1. C₁₄H₁₂O₈S₄ (space group P1̄, #2), uniaxial strain ∥ [100]: +3.6%, transverse dimensions constant: r2SCAN+D3(BJ) (remark: doubtful) directionally averaged hole effective mass (harmonic mean) 2.341 m_e
2. PuGa (space group Pm-3m): HSE06 theoretical band-gap energy 0.00 eV
3. ZrTaGeSn (space group P3m1, #156): r2SCAN volume 21.1 Å³/atom
4. ordered In₀.₅Ga₀.₂₅Al₀.₂₅As (space group P3m1, #156), at the lattice parameters of In₂GaAlP₄: PBEsol mean nearest-neighbour distance 2.429 Å, mean As-site bond distance (CN = 4) 2.457 Å
5. Sr₃MnFeO₇ (space group Cmmm, #65): r2SCAN theoretical band-gap energy 0.00 eV
6. MgK₂SnS₄ (space group P4̄2m, #111): HSE06 (remark: doubtful: it includes the strain energy of another functional's geometry) ΔHf -1.03 eV atom⁻¹
7. Cu2AlBSe4 (space group Ama2): PBEsol ΔHf -0.31 eV atom⁻¹
8. CoRuAgCu (space group Pmm2, #25): rMS-RPBEl net spin moment 0.63 Bohr magnetons per atom
9. HgGaSe₂ (space group I4/mcm, #140): r2SCAN volume 24.8 Å³/atom
10. pyrite-type GeN₂: PBEsol onset of the high-absorption region (α ≥ 10/μm) 3.458 eV, 589 nm reflectivity 23.38 %, index of refraction at 589 nm 2.872, k (589 nm) 0.000, index of refraction at 193 nm 2.380, k (193 nm) 1.743
11. Ti₃TaC₃ (space group Cmcm, #63), biaxially strained by -1.6% in the (010) plane: r2SCAN mean density of states in a window of roughly ±0.4 eV centred on EF 0.326 states/eV per atom, strain energy Es 9.674 meV per atom, direction-averaged in-plane stress σip (positive for tension) -8.693 GPa
12. ordered Zn₀.₂Hg₀.₈S₀.₄Se₀.₆ (space group Imm2, #44): r2SCAN ΔHf -0.33 eV atom⁻¹
13. MoSn₂S₄Se₂ (space group C2/m, #12): rev-vdW-DF2 theoretical band-gap energy 0.00 eV
14. AlB2-type titanium diboride (space group P6/mmm, #191), uniaxial strain ∥ [112̄0]: +3.6%, transverse dimensions constant: PET-OMat-S (machine-learned potential) strain energy Es 20.32 meV per atom, uniaxial tensile stress (negative in compression) 20.49 GPa
15. C₁₈H₁₀Cl₂O₂S₂ (space group P1̄, #2), uniaxial [100] strain of -3.6%: rVV10 (remark: doubtful) directionally averaged hole effective mass (harmonic mean) 6.040 m_e
16. InAl₅P₆ (space group C222, #21), (001) biaxial strain, ε∥ = -2.25%, ε⊥ = 0: PBEsol average electron effective mass 0.33 m_e
17. HgBe₃S₃Se (space group Pmm2, #25): PBEsol directionally averaged hole effective mass (harmonic mean) 0.443 m_e, polycrystalline shear modulus in the Voigt-Reuss-Hill approximation 42.90 GPa, modulus of elasticity (Hill average) 109.6 GPa, ν_VRH 0.277, longitudinal wave speed cL in a polycrystal 5.358 km s⁻¹
18. GdBi₂O₄Cl (space group P4/mmm, #123), biaxially strained by -3% in the (001) plane: HSE06 lowest optical phonon frequency at Γ (imaginary shown as negative) 61.53 cm^-1
19. L12 NpGa₃: SevenNet-l3i5 (machine-learned potential) ΔHf -0.19 eV atom⁻¹
20. C9H9ClO3 (space group P21), at 1.5 GPa: MS0 directionally averaged hole effective mass (harmonic mean) 2.110 m_e
21. NaLiMgZrSe4 (space group P2/m), -0.5% uniaxial strain along [100]: AK13 directionally averaged hole effective mass (harmonic mean) 0.644 m_e
22. Sn₃Zr₂SSe₉ (space group P3m1, #156): r2SCAN+rVV10 volume 25.7 Å³/atom
23. In₄Sb₃PS₄ (space group Cm, #8): PET-OMAD-S (machine-learned potential) volume 25.1 Å³/atom
24. MgZrTe2 (space group P63/mmc): TM volume 24.6 Å³/atom